SCAN+rVV10 run on Ru2Al3 (space group I4/mmm) finished: formation energy = -0.88 eV/atom
r²SCAN+D4 run on Ba4Cu2Au (space group P-1), P-1 order (remark: doubtful: it includes the strain energy of another functional's geometry) finished: formation energy = -0.14 eV/atom
rev-vdW-DF2 run on MoPbO2 (space group No. 156) finished: formation energy = -1.24 eV/atom
GGA-PBEsol run on ordered Cs0.5Rb0.5Li2As (space group No. 25) finished: formation energy = -0.58 eV/atom